Simulation summary

| formula | symmetry | method | remark | formation energy [eV/atom] |
|---|---|---|---|---|
| RuTa | Pnma, no. 62 | DFT (LDA) | doubtful: it includes the strain energy of another functional's geometry | -0.22 |